First-principles data

gaseous GeMe3Br (name: bromotrimethylgermane) was studied in binary-encounter-Bethe (BEB) theory on Hartree-Fock orbitals with an ωB97M-V threshold (remark: not checked against measurements), where its kiz (Maxwellian, Te = 2 eV) equals 4.7e-16 m³/s, its kiz (Maxwellian, Te = 3 eV) equals 3.7e-15 m³/s, its kiz (Maxwellian, Te = 5 eV) equals 2.4e-14 m³/s and its kiz (Maxwellian, Te = 10 eV) equals 1.2e-13 m³/s. An O atom (bonded to O, and to O of the surface) of intact adsorbed O3 on OH-terminated amorphous InGaZnO₄ (6.9 OH nm⁻²) (surface concentration Γ = 0.86 nm⁻²) was studied in HSE06 ΔSCF on r2SCAN+rVV10 geometries (remark: not checked against measurements; one small patch, and a learned potential made the glass; the surface is metastable, as it has a lower form; a bond of the surface opens; less sure, as electrons probably drifted into a level that the hole pulls down), where its BE(O 1s) − BE(O 1s, O bonded to O in O₃ gas) equals -2.30 eV. a free-standing (-101) film of 8 cation layers cut from monoclinic (P21/c) HfO2 (at +3% biaxial strain, bare) was studied in one-shot HSE06 on r2SCAN+rVV10 orbitals and geometries (remark: this method missed its lab check; the k-mesh can miss a band edge), where its ionization energy from the bulk VBM averaged over both surfaces equals 7.30 eV. The reaction [C5H7O2]* + Mo(NMe2)4 → NMe2* + [C5H7O2]Mo(NMe2)3* (Mo(NMe2)4 = tetrakis(dimethylamido)molybdenum) at a full inhibitor layer of acetylacetone (enol) (bound by Hacac + OH* → C5H7O2* + H2O; 3.6 per nm²) on amorphous Al₂O₃ surface with an OH density of 7.2 nm⁻² (simulation cell cross-section 1.11 nm²) was studied in r2SCAN+rVV10 (remark: not checked against measurements; in the adsorbed product the ligand only bridges to the surface; one patch of a glass that a learned potential made; the slab has a lower form), where its energy change of reaction from isolated reactants to adsorbed products equals 1.42 eV. A C atom (in C6H16NSi; bonded to H, N and 2 C; one of 2 alike) of reacted SiH3(NiPr2) (split into C6H16NSi (on O) and H (on Si)) on dried amorphous SiO2, with strained, exposed Si and 1.4 free OH per nm² (coverage 0.69 per nm²) was studied in HSE06 ΔSCF on r2SCAN+rVV10 geometries (remark: not checked against measurements; one small patch, and a learned potential made the glass; the surface is metastable, as it has a lower form; other products may be lower), where its core-level C 1s binding-energy shift (relative to C bonded to H, N and 2 C in gaseous SiH3(NiPr2)) equals -0.12 eV. a freestanding (100) film of cubic-phase CeO₂ (fluorite, space group Fm-3m) with a thickness of 6 cation layers (double-sided NH₃ adsorption, 1 per side per 29 Å² cell) was studied in r2SCAN+rVV10 (remark: not checked against measurements), where its interlayer relaxation between cation layers 1 and 2 relative to the bulk (numbered from the surface, averaged over both faces) equals -0.7 %, its interlayer relaxation between cation layers 2 and 3 relative to the bulk (numbered from the surface, averaged over both faces) equals 0.1 % and its interlayer relaxation between cation layers 3 and 4 relative to the bulk (numbered from the surface, averaged over both faces) equals 0.0 %. the gas-phase dissociative ionization e⁻ + CFBr2 → CBr2⁺ + F + 2 e⁻ was studied in B2GP-PLYP-D3(BJ)//ωB97X-D3(BJ) (remark: not checked against measurements), where its thermochemical threshold at 0 K equals 12.88 eV. Au_3/Si(100)-p(2×2), clean, asymmetric dimers (most stable flat-lying geometry) was studied in r2SCAN+rVV10 (remark: may include a change of the surface itself), where its minimum intra-cluster Au-Au bond length equals 2.72 Å, its shortest adsorbate–Si(surface) distance equals 2.31 Å, its Σq_Bader over the cluster atoms equals -1.45 e, its total Hirshfeld spin moment of the cluster equals 0.0 μ_B and its binding energy of the cluster to the surface, relative to the free cluster in the same frozen geometry (positive if bound) equals 7.69 eV. the gas-phase electron-impact dissociative ionization MoO₂F + e⁻ → O⁺ + MoOF + 2e⁻ was studied in CCSD(T)//ωB97X-D3(BJ) (remark: not checked against measurements; a large triples correction), where its thermochemical threshold at 0 K equals 19.83 eV. Within rev-vdW-DF2 with HSE06 band edges, In_Zr in monoclinic zirconium oxide (P2₁/c) (atoms exchanged with reservoirs of the pure elements) (remark: not checked against measurements) is found to have a ΔHf (EF = E_VBM + Eg/2) of 6.29 eV and an equilibrium charge state for a mid-gap Fermi level of -1 e. yttrium-doped tetragonal ZrO₂ (space group P42/nmc) with Y on 18.8% of its cation sites and compensating vacancies on 4.69% of its O sites (cell and ions relaxed to zero stress, single Zr₂₆Y₆O₆₁ SQS cell) was studied in r2SCAN+rVV10 (remark: this method missed its lab check; nearer to cubic than to tetragonal), where its mean static dielectric constant at fixed strain equals 32.5, its smallest principal component of the clamped static dielectric tensor equals 30.2, its intermediate principal static κ at fixed strain equals 33.4 and its maximum principal static dielectric constant, strain-clamped equals 33.9. An As vacancy (charge +3; 1.9 Å into the In0.5Ga0.5As from the interface; nearest its centre are H at 1.3 Å, In at 2.5 Å and In at 2.9 Å) in a stack of Al₂O₃ on the cation-terminated In₀.₅Ga₀.₅As(001) surface was studied in PBEsol on HSE06 geometries (remark: atoms' shifts narrowly missed their lab check; one small model of the interface; the alloy is an ordered stand-in; includes a wider rearrangement of the stack; a bond of the stack has broken), where its defect-induced initial-state ΔEB(O 1s) for one atom at a distance of 3.7 Å from the defect center equals 0.96 eV, its initial-state ΔBE(As 3d) due to the defect (avg. of 2 atoms, 4.0 Å from defect center) equals 0.71 eV, its defect-induced initial-state ΔEB(O 1s) for one atom at a distance of 4.1 Å from the defect center equals 0.53 eV, its defect-induced initial-state ΔEB(As 3d) for one atom at a distance of 4.1 Å from the defect center equals 0.65 eV, its defect-induced initial-state ΔEB(As 3d) for one atom at a distance of 4.2 Å from the defect center equals 0.67 eV and its initial-state As 3d BE shift due to the defect for the atom with the lower of 2 distinct values 4.3 Å from its center equals 0.41 eV. Al₀.₇₅Sc₀.₂₅N (wurtzite, compensated vacancies, cation sites 4.17% vacant, N sites 4.17% vacant) (cell and ions relaxed to zero stress, single Al₃₄Sc₁₂N₄₆ SQS cell) was studied in LDA (remark: the same calculation in r2SCAN+rVV10 missed its lab check), where its piezoelectric coupling coefficient kt^2 equals 29.4 %. The reaction MoO2Cl2 → MoO2Cl* + Cl* at a full inhibitor layer of 1,2,4-triazole (bound by triazole → C2H3N3*; 2.6 per nm²), less one molecule per cell, on Mo(110) (clean surface) (1.54 nm² surface unit cell, gas-phase pressure of 10 Pa) was studied in transition-state theory on rev-vdW-DF2//r2SCAN+rVV10 (remark: not checked against measurements; an upper limit; with estimated vibrations), where its base-10 logarithm of the per-site net rate in s⁻¹ at 250 °C, assuming no competing reactions equals 4.2, its base-10 logarithm of the per-site net rate in s⁻¹ at 400 °C, assuming no competing reactions equals 4.2 and its base-10 logarithm of the per-site net rate in s⁻¹ at 550 °C, assuming no competing reactions equals 4.1. the electron-induced ion-pair dissociation of gaseous Te(SiH₃)₂ into SiH₃⁺ and Te(SiH₃)⁻ was studied in PBE0-D3(BJ)//ωB97X-D3(BJ) (remark: not checked against measurements), where its thermochemical threshold at 0 K equals 8.56 eV. A surface Ir atom (bonded to 9 Ir, and to C and Al of the adsorbate; 0.2 Å above the adsorbate-free surface's top heavy atom; one of 2 alike) beside intact adsorbed AlEt3 on bare Ir(111) slab (surface concentration Γ = 0.98 nm⁻²) was studied in r2SCAN+rVV10 (remark: partly dissociated, with a bond stretched by over 18%), where its lower end of the Ir–Ir bond-length range equals 2.68 Å, its longest Ir–Ir bond length equals 2.85 Å, its d(Ir–C_ads) equals 2.19 Å and its d(Ir–Al_ads) equals 2.53 Å. Within LDA on r2SCAN+rVV10 geometries, La in place of Zr at the 180° domain wall on (100) in polar orthorhombic (Pca21) ZrO2 (with the tetragonal pattern kept and the polar layers in register, charge -1, defect at (0, 0, 0) of the non-polar parent's cell, one defect per 51 Å² of wall) (remark: not checked against measurements; the wall slides freely from some places; the fixed cell favours places midway through a step; uncorrected for its images' field, which can attract the wall) is found to have a defect binding energy at the domain wall, where positive values favour binding of 0.137 eV. Within ωB97X-D3(BJ), the homogeneous gas reaction WOCl₄ + NH₃ → W(NH₂)(OH)Cl₄ (addition route) is found to have a Hirshfeld partial charge on the W atom of the first reactant of 0.69 e, a reacting H-N bond distance in reactant 2 of 1.01 Å and a Mayer's bond order for the reacting hydrogen-nitrogen bond in the second-listed reactant of 1.00. Within ωB97M-V//ωB97X-D3(BJ), the gas-phase dissociation SnCl(OEt) → SnCl + OEt (remark: not checked against measurements; a structure keeps a stray imaginary mode) is found to have a bond dissociation energy (BDE) at 0 K of 3.38 eV. Ga-site Zn at the (111) ISF in GaAs (gallium monoarsenide) (F4̄3m) (charge state -1) was studied in r2SCAN, where its Bader charge on Zn at the site closest to the fault plane equals 0.59 e, its shortest interatomic distance from Zn at the site adjacent to the fault plane (closest site) equals 2.441 Å, its QTAIM charge of Zn at a site remote from the fault equals 0.59 e and its Zn nearest-neighbour distance far from the fault plane equals 2.435 Å. Within PBEsol on HSE06 geometries, an O vacancy (charge 0; 4.4 Å into the amorphous SiO2 from the interface at the Ga face (0001) of GaN; nearest its centre are Si at 1.4 Å, Si at 1.4 Å and O at 2.3 Å) in a stack of slab of GaN with SiO₂-covered polar faces (remark: atoms' shifts narrowly missed their lab check; one small model of the interface) is found to have a defect-induced initial-state ΔEB(O 1s) for one atom at a distance of 3.8 Å from the defect center of 0.00 eV and a defect-induced initial-state ΔEB(Si 2p) for one atom at a distance of 3.9 Å from the defect center of -0.01 eV. surface-bound Mo(NH₂)F₄ on (001)-oriented, Mo/N-terminated beta-phase Mo₂N was studied in RPBE//rev-vdW-DF2 (remark: the same calculation in rev-vdW-DF2 missed its lab check), where its formation energy (reference phases: Mo(s), HF(g), NH₃(g), H₂(g)) equals -4.49 eV. the gas-phase electron-impact dissociative ionization SeF₃ + e⁻ → F⁺ + SeF₂ + 2e⁻ was studied in r2SCAN-D4//ωB97X-D3(BJ) (remark: not checked against measurements), where its thermochemical threshold at 0 K equals 20.53 eV. Oᵢ in w-aluminium nitride (in the energetically most favorable arrangement on its migration route) was studied in PBEsol (remark: not checked against measurements), where its V_rel (q = 0) equals 9.3 Å³.